HSE06 gives In3PAsSb (C2221) a calculated smallest direct gap of 0.534 eV and a hole effective mass (harmonic mean over directions) of 0.088 m_0.
GGA-PBEsol gives Ta2Nb3C2N3 (P-6m2) a bulk modulus B of 323 GPa.
PET-MAD-S 1.6 (machine-learned potential) gives Y2InGaN4 (Amm2) a Debye temperature from elastic wave velocities of 354.7 K.
r²SCAN-L gives BaAg2HfSe4 (I222) a formation enthalpy of -1.14 eV per atom.
GGA-PBEsol predicts that Ga3BP4 (R3m) (at 5 GPa) has an average volume per atom of 17.1 Å^3/atom.
HSE06 predicts that Pt2B (Pnnm) has a density of states N(E) averaged over approximately E_F ± 0.2 eV of 0.181 states/eV per atom.
evGW0@r²SCAN predicts that zircon-type YAsO4 has a calculated E_gap of 7.17 eV.
PET-MAD-S 1.6 (machine-learned potential) gives Hg4SSeTe2 (I-42m) an average volume per atom of 31.6 Å^3/atom.
r²SCAN+D3(BJ) predicts that Ti3Te5Se (P31m) has a formation enthalpy of -0.90 eV per atom.
PET-OMat-S (machine-learned potential) predicts that NbV5Sn2 (P-4m2) (remark: without LO-TO splitting) has a highest phonon wavenumber at q = 0 (without LO–TO splitting) of 253 cm⁻¹.
LDA gives Tl4Au4Se2TeS (Imm2) a calculated E_gap of 0.29 eV.
r²SCAN+rVV10 gives BaNi2Ti2O7 (I4/mmm) (remark: not the ground state) a total magnetic moment per atom of 0.33 μ_B/atom.
LDA predicts that V5Fe (Cmmm) has a density of states N(E) averaged over approximately E_F ± 0.2 eV of 1.003 states/eV per atom.
HSE06 gives FeCoNi2 (P4/mmm) an average volume per atom of 11.3 Å^3/atom.
r²SCAN+rVV10 gives 1T-TiSe2 (P-3m1) a density of states N(E) averaged over approximately E_F ± 0.2 eV of 0.228 states/eV per atom and an average Fermi velocity of 3.258 10⁵ m/s.
HSE06 gives MoNi2Zn (P4/mmm) an elastic stiffness constant C13 of 150.1 GPa, an elastic stiffness constant C33 of 270.6 GPa, an elastic stiffness constant C44 of 134.3 GPa, a ν (Hill average) of 0.285, a v_L (polycrystal) of 5.960 km/s and a shear sound speed (polycrystalline) of 3.270 km/s.
B3PW91 predicts that CdAlPSe (R3m) has a calculated smallest direct gap of 2.677 eV.
PET-OMat-S (machine-learned potential) gives TiNbC2 (R3m) a lowest optical-branch frequency at the BZ center (negative for an imaginary mode) of 195.4 cm⁻¹.
TPSS predicts that CoRuAg (I4mm) has a density of states N(E) averaged over approximately E_F ± 0.2 eV of 1.145 states/eV per atom, an average Fermi velocity of 2.875 10⁵ m/s, a near-E_F spin polarization of -2.81 % and a largest atomic spin magnetic moment of 1.127 Bohr magnetons.
GGA-PBEsol predicts that CaAg2GeS4 (I222) (+0.75% uniaxial strain along [100]) has an E_strained − E_unstrained of 0.206 meV/atom and a uniaxial stress (tension positive) of 0.417 GPa.
WC predicts that SrCa2Mg6N6 (P-31m) has an average volume per atom of 13.7 Å^3/atom.
HSEsol predicts that SrRhZnAl2 (I4mm) has a calculated E_gap of 0.00 eV.
GGA-PBEsol predicts that RbNaZn2Sb2 (P-3m1) has an electron band mass of 0.06 m_0.
As measured, TeO2 (P41212) at ambient pressure has a density of 5.89 g/cm³ (288 to 298 K). GGA-PBEsol predicts that TeO2 (C2) (at 3 GPa) has a lattice parameter a of 6.895 Å, a unit-cell edge length b of 4.554 Å, a lattice constant c of 5.293 Å, a density ρ of 6.394 g/cm³, an average nearest-neighbor distance of 1.945 Å and a longest O–X distance (X = first-shell neighbor) of 2.001 Å.
r²SCAN predicts that LaCuGa2Al4 (P4/mmm) (cell parameters taken from LaAuGa2Al4) has an average nearest-neighbor distance of 2.643 Å and an average distance from the Cu site to its 8 nearest neighbors of 2.567 Å.
HSE06 gives Nb2Si (I4/mcm) (cell parameters taken from Mo2Si) a density of states N(E) averaged over approximately E_F ± 0.2 eV of 0.408 states/eV per atom.
LDA gives LaWN3 (Cmcm) a formation enthalpy of -1.23 eV per atom.
In experiments on SrPd2As2 (I4/mmm), the band gap is 0 eV (ThCr2Si2 type, collapsed tetragonal, a metal, no gap). GGA-PBEsol gives SrPd2As2 (I4/mmm) a calculated E_gap of 0.00 eV.
HISS predicts that InGa3N2As2 (P3m1) has an average volume per atom of 17.4 Å^3/atom.
GGA-PBEsol predicts that KNa2ZnH5 (Immm) has a static dielectric constant of 14.2.
HSE06 predicts that Ti2NbPt (Fm-3m) has a calculated E_gap of 0.00 eV.
GGA-PBEsol gives CdZn2S2Te (P3m1) an elastic stiffness constant C33 of 108.8 GPa, an elastic stiffness constant C44 of 20.38 GPa, a ν (Hill average) of 0.327, a v_L (polycrystal) of 4.272 km/s, a shear sound speed (polycrystalline) of 2.168 km/s and a Debye temperature from elastic wave velocities of 251.3 K.